Simulation summary

When Bi_Zr⁰ in Hf₃Zr₃ZnBi₂ (P31m, No. 157) (27-atom host supercell) is calculated with PBEsol, the average DOS within approximately ±0.4 eV of the Fermi level is 0.667 states/eV per atom. When a neutral Ti vacancy in Ti2IrAl3 (P63/mmc) (36-atom cell) is calculated with PBEsol, the average DOS within approximately ±0.4 eV of the Fermi level is 0.912 states/eV per atom, the spin polarization ratio near the Fermi energy is 1.83 %, the net spin magnetisation per cell is 2.335 μB and the maximum atom-resolved spin moment is 0.296 μB.